Computed values

Hf on Si's site near the interface of orthorhombic Hf0.5Zr0.5O2(100) on amorphous SiO2 (6.0 Å into the amorphous SiO2 from interface 2, at a site bonded to 4 O) was studied in TASK (remark: one site in one model; shallow levels aren't counted), where its stable charge across the gap of orthorhombic Hf0.5Zr0.5O2 equals 0.00 e. Within HSE06, interstitial Si in Al8SbAs7 [F-43m] (an ordered alloy, with the pure elements as reservoirs) (remark: a lower state may be missing; not checked against measurements) is found to have a formation energy (EF = Eg/2) of 3.49 eV, a ground-state defect charge for EF − EV = Eg/2 of 2 e, a formation energy (charge +2, Fermi level at VBM) of 1.82 eV and a formation energy (charge 0, Fermi level at VBM) of 4.04 eV.